DFT results

RPBE//rev-vdW-DF2 run on CH₃CHCH₂* → CH₂CHCH₂* + H* on Si-terminated IrSi(011) (b < a < c) with 5.1 Cl nm⁻² preadsorbed, cell cross-section 1.57 nm^2 (remark: not checked against measurements) finished: reaction energy (each species adsorbed separately) = 0.05 eV
DD-PBE0 on HSE06 geometries run on monoclinic zirconia, defect pair of Y at the Zr position and F at the O position, charge +1, spin 1/2, on the O site with 3 Zr at a mean 2.09 Å, about C1 symmetry, nucleus: Zr with 7 O at 2.06 to 2.27 Å, 4.3 Å from the atom with the most spin (remark: the isotropic part lacks core polarization) finished: axial ⁹¹Zr hyperfine coupling b (A∥ = a + 2b) = -0.50 MHz
DFT-r2SCAN run on an O vacancy with added 2 H near the interface of amorphous Al2O3 on ZnO(11-20), 0.5 Å into the ZnO from interface 1 (remark: one site in one model; the passivant doesn't stay bonded at the defect; a nearby site is lower; a lower state of another sort isn't counted; the same calculation in HSE06 missed its lab check) finished: transition level above valence band of ZnO (+4/+2) = 0.30 eV
DD-PBE0 on HSE06 geometries run on wurtzite GaN in P63mc, Mn on Ga's site next to Sn on Ga's site, charge +1, spin 2, about C1 symmetry, nucleus: Ga with 4 N at 1.94 to 1.96 Å, 3.16 Å from the atom with the most spin finished: quadrupole coupling eQVzz/h of ⁶⁹Ga = 6.01 MHz, net spin on the atom (in its Voronoi cell) = 0.010 electrons
RPBE//rev-vdW-DF2 run on AlH3(N(CH3)3) adsorbed on Al-terminated RuAl(100) precovered with 1.9 chd per nm², 1.61 nm² cell, chd: 1,3-cyclohexadiene (remark: the same calculation in rev-vdW-DF2 missed its lab check on clean surfaces) finished: adsorption energy (negative if bound) = -1.16 eV
r2SCAN+rVV10 run on AlN(10-10) terminated by one NH₂ per top Al and one H per top N, loaded with 8.6 HCl/nm², 0.93 nm^2 surface supercell (remark: a rebuilt layer, which a real surface needn't reach) finished: mean Bader charge (added H bonded to 1 N) = 0.41 e
DFT-HSE06 run on C_O with added H near the a-Al₂O₃/a-InGaZnO₄ interface, at a depth of 3.5 Å in amorphous InGaZnO₄ from interface 2 (remark: one site in one model; includes a wider rearrangement of the stack; an unsure charge correction; the passivant doesn't stay bonded at the defect; not checked against measurements) finished: passivation reaction energy (negative if exothermic) exchanging atoms with H2 molecules (Fermi level at mid-gap of amorphous InGaZnO4) = -1.30 eV
ωB97M-V/SMD//B3LYP-D4 run on aqueous cleavage of the Si-C bond of Si(OH)2-CH2 in the ring Si(OH)2CH2(SiH2CH2)2 (a cluster model of SiC or SiCO) by HF, 3 extra explicit H2O, [etchant] = 1 M, associative pathway (remark: this method missed its lab check) finished: electronic energy of the reactant complex relative to the separated reactants = -32.3 kJ/mol, electronic energy of the first transition state relative to the separated reactants (Si-F forms and 2 H transfers) = 29.9 kJ/mol, electronic energy of the intermediate relative to the separated reactants (adduct) = 14.8 kJ/mol, electronic energy of the second transition state relative to the separated reactants (Si-C breaks and 2 H transfers) = 116.0 kJ/mol, electronic energy of the product complex relative to the separated reactants = -137.3 kJ/mol
r2SCAN+rVV10 run on vacancy-compensated Tb-doped HfO₂ (monoclinic, P21/c) with 6.25% Tb on cation sites and 1.56% vacancies on O sites, relaxed lattice parameters and positions (zero stress), one Hf₃₀Tb₂O₆₃ SQS, no configurational averaging finished: mean Born effective charge of Tb = 3.92 e, mean Born effective charge of Hf = 5.10 e, mean Born effective charge of O = -2.56 e
DFT-r2SCAN run on MoP in P-6m2, In migration by the interstitial mechanism (remark: not checked against measurements) finished: migration barrier (within the (001) plane) = 2.14 eV, migration barrier (in all three dimensions) = 2.70 eV, solution energy at the highest saddle (against bulk In) = 9.98 eV, energy of the true interstitial above the lowest form, where it takes a host atom's site = 2.01 eV, migration barrier as a true interstitial, never resting on a host atom's site = 0.68 eV
ωB97M-V/SMD//B3LYP-D4 run on third stable intermediate on the aqueous HF₂⁻ pathway for Si-Sn bond breaking in SiH₂(OH)-SnH₃ as a cluster model of SiGeSn, 3 further explicit waters, etchant at 1 mol/L, associative path; at this point: with the bond broken and a new group on the center finished: intrinsic atomic orbital charge on the central Si = 1.45 e, intrinsic atomic orbital charge on the leaving Sn = -0.19 e
r2SCAN+rVV10 run on HfO₂ (polar orthorhombic Pca2₁) doped with Sc on 6.25% of the cation sublattice and charge-balanced by vacancies on 1.56% of O sites, Hf₃₀Sc₂O₆₃ SQS supercell, one configuration, matched to the polar phase's (111) plane at +1% biaxial strain, own lowest-energy orientation finished: mean Bader charge of Sc = 2.12 e, mean Bader charge of Hf = 2.73 e, mean Bader charge of O = -1.37 e
r2SCAN+rVV10 run on (001) SnF₄ surface, ligand transfer F* + GeCl4 → Cl* + GeFCl3, which hands Cl to a top Sn atom (originally bonded to 6 F), 1.65 nm^2 surface supercell (remark: this method missed its lab check on barriers) finished: activation barrier (from the adsorbed state) = 0.92 eV, transition-state energy (relative to the separated reactants) = 0.51 eV, reverse barrier (from the adsorbed products) = 1.26 eV, overall barrier (largest rise from any state to a later one, desorption included) = 0.92 eV
RPBE-D3//r2SCAN+rVV10 run on O3 adsorbed on α-cristobalite SiO2(101) with 4.9 OCH3 per nm², coverage 0.61 per nm², intact (remark: not checked against measurements; at best metastable, as a reacted form is lower in r2SCAN+rVV10) finished: adsorption energy (negative if bound) = -0.06 eV
r2SCAN+rVV10 run on cristobalite-like germanium diselenide in I-42d, interstitial Ta (remark: this charge state isn't settled) finished: Bader charge of the Ta atom (defect charge +1) = 1.65 e
DFT-HSE06 run on IGZO in P2/m, defect pair of an In-site vacancy and antisite Ga on the Zn sublattice, with an ordered cation distribution, In sublattice site surrounded by 6 O at 2.19 Å on average, net spin moment 2 μB when the charge is 0 and 1 μB when it is -1 (remark: one charge is never the lowest (negative U); the same atoms are lower as another defect; the carrier changes its orbital on the way; from an extrapolated curve; such barriers missed their lab check, and real ones can be far lower) finished: classical capture barrier from the configuration-coordinate curves (electron capture at charge 0) = 0.14 eV, Marcus capture barrier (electron capture at charge 0) = 0.22 eV, classical capture barrier from the configuration-coordinate curves (hole capture at charge -1) = 0.04 eV, Marcus capture barrier (hole capture at charge -1) = 0.04 eV
r2SCAN+rVV10 run on Ru(0001), with a quarter layer of O in hcp hollows (2×2), band of the antisymmetric C-H stretch of CH3 bonded to Ru (2 modes per cell) at the reacting site after the step Pt(MeCp)Me3 → Pt(MeCp)Me2* + Me*, 1.0 nm² cell (remark: such values missed their lab check in r2SCAN+rVV10; the product may have lower forms) finished: harmonic wavenumber (intensity-weighted mean) = 3084 cm-1, anharmonic wavenumber (Morse estimate) = 2952 cm-1, harmonic wavenumber with D in place of H = 2283 cm-1
LAK ΔSCF on r2SCAN geometries run on amorphous mixed oxide of indium, gallium and zinc in the atomic proportions 10:1:1, In atom (with a share of the trapped electrons; neighbours O at 2.16, 2.22, 2.26 and 2.28 Å; nearest metal In at 2.87 Å; 1.91 Å from the defect) at an O vacancy with one H 2.3 Å away (charge -1; as H on metal; the missing O was bonded to 3 In; the metals nearest to the vacant site are In at 1.5 Å, In at 1.9 Å, In at 2.3 Å, In at 3.1 Å and In at 3.5 Å) (remark: not checked against measurements; a learned potential made the glass; it may ionize in a larger cell; metals trap two of the electrons, and in HSE06 such forms are almost never as stable as charge +1; without the cell's charged background, about 0.2 eV higher per unit of positive charge) finished: core-level In 3d binding-energy shift (relative to its element's mean in the defect-free film) = -0.14 eV
DFT-r2SCAN run on C on Si's site near the interface of SiO2 on 4H-SiC(11-20), 0.9 Å into the 4H-SiC from interface 1, at a site bonded to 3 C + 1 O, Fermi level at the VBM of 4H-SiC, against graphite and Si (remark: one site in one model; not checked against measurements) finished: formation energy (charge +1) = 4.79 eV, formation energy (charge 0) = 4.29 eV, formation energy (charge -1) = 6.78 eV, formation energy (charge -2) = 9.81 eV
LAK on r2SCAN geometries run on amorphous mixed oxide of indium, gallium and zinc in the atomic proportions 2:1:1, In atom (neighbours O at 2.09, 2.10, 2.10, 2.14 and 2.17 Å; nearest metal Zn at 3.02 Å; 4.47 Å from the defect) at an O vacancy holding one H (charge 0; as H on metal; the missing O was bonded to 1 In, 1 Ga and 1 Zn; nearest metals Ga at 1.7 Å, Zn at 1.9 Å, In at 2.5 Å, In at 3.7 Å and In at 3.9 Å) (remark: not checked against measurements; a learned potential made the glass; it may ionize in a larger cell; the isotropic part lacks core polarization; this form is never the stable one in HSE06) finished: isotropic ¹¹⁵In hyperfine coupling = 44.0 MHz, principal ¹¹⁵In hyperfine value (smallest in size) = 41.8 MHz, principal ¹¹⁵In hyperfine value (middle in size) = 42.1 MHz, principal ¹¹⁵In hyperfine value (largest in size) = 48.2 MHz
r2SCAN+rVV10 run on polar orthorhombic (Pca21) HfO2 with Ba on 6.25% of the cation sites and compensating vacancies on 3.12% of the O sites, clamped to the polar phase's (111) plane at 0% biaxial strain, in its own lowest orientation, one quasi-random Hf30Ba2O62 cell (remark: not checked against measurements) finished: shortest edge of the pseudocubic cell = 5.011 Å, middle edge of the pseudocubic cell = 5.101 Å, longest edge of the pseudocubic cell = 5.280 Å
r2SCAN+rVV10 run on Fe_6 on bare Si(100)-p(2×2) with tilted (buckled) dimers (remark: this method missed its lab check; reactions weren't searched for, so a lower one may exist) finished: energy of a form that breaks surface bonds, relative to the lowest intact form = -0.02 eV
TASK on r2SCAN+rVV10 geometries run on 2H-MoSe₂ (P63/mmc) with a substitutional I_Se density of 6.7×10²⁰ cm⁻³ (2.08% of the Se sublattice), layered bulk, neutral dopants in a periodic supercell, undoped r2SCAN+rVV10 lattice parameters, without SOC (remark: not checked against measurements; its carriers are neither clearly free nor bound) finished: shift of the valence band edge on doping (aligned at the host's cores) = -0.018 eV, spectral weight kept by the valence band edge = 99 %, share of the valence band edge on I = 0.2 %, spin splitting of the valence band edge (minority minus majority) = 0.031 eV
r2SCAN+rVV10//rev-vdW-DF2 run on dissociation of adsorbed Si(CH₃)₂(CHCH₂) into adsorbed Si(CH₃)(CHCH₂) and CH₃ on the (101) surface of θ-CuAl₂, Al/Cu-terminated (remark: the same calculation in rev-vdW-DF2 missed its lab check) finished: activation barrier from the adsorbed reactant = 0.95 eV